Calculated properties

## monoclinic Li3PSeS3 [Cm]
PBE+D4 results
remark: doubtful
electron effective mass: 1.12 m0